## amorphous GaZnO_x (Ga/Zn = 1/5), Ga atom (neighbours O at 1.84, 1.89 and 1.91 Å; nearest metal Ga at 2.76 Å; 1.7 Å from the defect) with the most spin in its sphere at an O vacancy (charge +1; the missing O was bonded to 1 Ga and 3 Zn; nearest metals Ga at 1.7 Å, Zn at 2.0 Å, Zn at 2.6 Å, Zn at 2.8 Å and Ga at 3.2 Å)
LAK on r2SCAN geometries results
remark: not checked against measurements; a learned potential made the glass; the isotropic part lacks core polarization; this form is never the stable one in HSE06
isotropic ⁶⁹Ga hyperfine coupling: 2054 MHz
principal ⁶⁹Ga hyperfine value (smallest in size): 1976 MHz
principal ⁶⁹Ga hyperfine value (middle in size): 1978 MHz
principal ⁶⁹Ga hyperfine value (largest in size): 2208 MHz

## amorphous oxide with a metal composition of In:Ga:Zn = 2:3:1, Ga atom (neighbours O at 1.82, 1.86 and 1.87 Å; nearest metal Zn at 2.97 Å; 1.9 Å from the defect) with the most spin in its sphere at an O vacancy holding one H (charge 0; as H on metal; the missing O was bonded to 1 In, 2 Ga and 1 Zn; nearest metals Ga at 1.9 Å, Zn at 2.1 Å, Ga at 2.5 Å, In at 2.7 Å and Ga at 3.3 Å)
LAK on r2SCAN geometries results
remark: not checked against measurements; a learned potential made the glass; it may ionize in a larger cell; the isotropic part lacks core polarization; this form is never the stable one in HSE06
isotropic ⁶⁹Ga hyperfine coupling: 1563 MHz
principal ⁶⁹Ga hyperfine value (smallest in size): 1511 MHz
principal ⁶⁹Ga hyperfine value (middle in size): 1514 MHz
principal ⁶⁹Ga hyperfine value (largest in size): 1665 MHz

## amorphous oxide with a metal composition of In:Ga:Zn = 1:1:2, Ga atom (neighbours O at 1.83, 1.85, 1.88 and 1.91 Å; nearest metal Zn at 3.17 Å; 4.55 Å from the defect) at an O vacancy holding one H (charge 0; as H on metal; the missing O was bonded to 2 Ga and 1 Zn; nearest metals Ga at 1.5 Å, Zn at 2.0 Å, In at 3.0 Å, Zn at 3.2 Å and Zn at 3.3 Å)
r2SCAN results
remark: not checked against measurements; a learned potential made the glass; this method's Ga and In couplings were 30 to 70% too small in two measured radicals; the isotropic part lacks core polarization; this form is never the stable one in HSE06
isotropic ⁶⁹Ga hyperfine coupling: 128 MHz
principal ⁶⁹Ga hyperfine value (smallest in size): 124 MHz
principal ⁶⁹Ga hyperfine value (middle in size): 124 MHz
principal ⁶⁹Ga hyperfine value (largest in size): 136 MHz

## am-InGaZnO4, Ga atom (neighbours O at 1.80, 1.81 and 1.94 Å; nearest metal Zn at 2.89 Å; 1.78 Å from the defect) with the most spin in its sphere at an O vacancy holding one H (charge 0; as H on metal; the missing O was bonded to 2 Ga and 1 Zn; nearest metals Ga at 1.7 Å, Ga at 1.8 Å, Zn at 2.0 Å, Zn at 3.8 Å and In at 3.8 Å)
r2SCAN results
remark: not checked against measurements; a learned potential made the glass; it may ionize in a larger cell; this method's Ga and In couplings were 30 to 70% too small in two measured radicals; the isotropic part lacks core polarization; this form is never the stable one in HSE06
isotropic ⁶⁹Ga hyperfine coupling: 2157 MHz
principal ⁶⁹Ga hyperfine value (smallest in size): 2083 MHz
principal ⁶⁹Ga hyperfine value (middle in size): 2086 MHz
principal ⁶⁹Ga hyperfine value (largest in size): 2302 MHz

## am-Ga2O3, Ga atom (neighbours O at 1.83, 1.88, 1.89 and 1.89 Å; H at 2.19 Å; nearest metal Ga at 2.82 Å; 2.07 Å from the defect) at an O vacancy holding one H (charge 0; as H on metal; the missing O was bonded to 3 Ga; nearest metals Ga at 1.9 Å, Ga at 2.1 Å, Ga at 2.1 Å, Ga at 3.1 Å and Ga at 3.6 Å)
LAK on r2SCAN geometries results
remark: not checked against measurements; a learned potential made the glass; the isotropic part lacks core polarization; this form is never the stable one in HSE06
isotropic ⁶⁹Ga hyperfine coupling: 266 MHz
principal ⁶⁹Ga hyperfine value (smallest in size): 260 MHz
principal ⁶⁹Ga hyperfine value (middle in size): 260 MHz
principal ⁶⁹Ga hyperfine value (largest in size): 277 MHz

## amorphous oxide with a metal composition of In:Ga:Zn = 1:4:1, Ga atom (neighbours O at 1.86, 1.86, 1.88 and 1.90 Å; nearest metal Ga at 2.90 Å; 3.8 Å from the defect) at an O vacancy (charge +1; the missing O was bonded to 2 Ga and 1 Zn; nearest metals Ga at 1.7 Å, Zn at 1.7 Å, Ga at 2.9 Å, Ga at 3.1 Å and Ga at 3.3 Å)
r2SCAN results
remark: not checked against measurements; a learned potential made the glass; this method's Ga and In couplings were 30 to 70% too small in two measured radicals; the isotropic part lacks core polarization; this form is never the stable one in HSE06
isotropic ⁶⁹Ga hyperfine coupling: 59.3 MHz
principal ⁶⁹Ga hyperfine value (smallest in size): 56.3 MHz
principal ⁶⁹Ga hyperfine value (middle in size): 57.8 MHz
principal ⁶⁹Ga hyperfine value (largest in size): 63.9 MHz

## amorphous oxide with a metal composition of In:Ga:Zn = 1:3:2, Ga atom (neighbours O at 1.80, 1.83 and 1.90 Å; H at 1.67 Å; nearest metal Ga at 3.15 Å; 1.67 Å from the defect) at an O vacancy holding one H (charge 0; as H on metal; the missing O was bonded to 2 Ga and 1 Zn; nearest metals Ga at 2.0 Å, Zn at 2.0 Å, Ga at 2.1 Å, Ga at 3.4 Å and Zn at 3.9 Å)
HSE06 on r2SCAN geometries results
remark: not checked against measurements; a learned potential made the glass; this method's Ga and In couplings were 30 to 70% too small in two measured radicals; the isotropic part lacks core polarization; this form is never the stable one in HSE06
isotropic ⁶⁹Ga hyperfine coupling: 135 MHz
principal ⁶⁹Ga hyperfine value (smallest in size): 127 MHz
principal ⁶⁹Ga hyperfine value (middle in size): 128 MHz
principal ⁶⁹Ga hyperfine value (largest in size): 149 MHz

## amorphous GaZnO_x (Ga/Zn = 1/1), Ga atom (neighbours O at 1.82, 1.83, 1.83 and 1.98 Å; nearest metal Ga at 3.00 Å; 4.38 Å from the defect) at an O vacancy with one H 3.2 Å away (charge 0; as H on metal; the missing O was bonded to 2 Ga and 1 Zn; the metals nearest to the vacant site are Ga at 1.6 Å, Zn at 1.7 Å, Zn at 2.6 Å, Ga at 3.1 Å and Ga at 3.2 Å)
r2SCAN results
remark: not checked against measurements; a learned potential made the glass; this method's Ga and In couplings were 30 to 70% too small in two measured radicals; the isotropic part lacks core polarization; this form is never the stable one in HSE06
isotropic ⁶⁹Ga hyperfine coupling: 22.5 MHz
principal ⁶⁹Ga hyperfine value (smallest in size): 20.9 MHz
principal ⁶⁹Ga hyperfine value (middle in size): 21.1 MHz
principal ⁶⁹Ga hyperfine value (largest in size): 25.5 MHz